{"formula": "methyl-functionalized amorphous SiO₂ (model of SiOCH) with 2.8 Si-CH₃/nm² and 1.4 OH/nm²", "case": "HfCl4 adsorbed on a full inhibitor layer of (dimethylamino)trimethylsilane (bound by SiMe3(NMe2) + H* → SiC3H9* + C2H7N; 0.7 per nm²), A = 1.45 nm² per cell", "xc": "transition-state theory on ωB97M-V//r²SCAN+rVV10", "remark": "not checked against measurements; one patch of a glass that a learned potential made; the slab may have a lower form; with estimated vibrations", "log10[k_des,mol (s⁻¹)] at 150 °C": 11.9, "log10[k_des,mol (s⁻¹)] at 250 °C": 12.8}